First-principles data

## NaY2AgSe4 (sodium yttrium silver selenide) (P2/m), neutral Se vacancy (next to 1 Ag, 2 Na and 3 Y), calculated in a cell of 32 atoms
r2SCAN+rVV10 results
calculated widest gap near the Fermi level: 1.944 eV
calculated gap between filled and empty levels: 1.944 eV